Computed values

compound, system, functional, remark, change in adsorption energy from the clean surface (positive if weaker) [eV]
NH₂* on dmbd-precovered Ru(101̄5) (1.2 dmbd/nm²), "1.69 nm² cell, dmbd: 2,3-dimethylbutadiene", r2SCAN+rVV10//rev-vdW-DF2, the same calculation in rev-vdW-DF2 missed its lab check on clean surfaces; the clean surface's cell may differ in width, 0.01
HCN(ads) on Si-terminated t-WSi₂(112) with preadsorbed Si (14.5 nm⁻²), in-plane cell area 1.24 nm², optB88-vdW//rev-vdW-DF2, the same calculation in rev-vdW-DF2 missed its lab check on clean surfaces; an adsorbed state may be short-lived; the surface itself rearranges; the search may have missed a lower arrangement of the layer, -0.17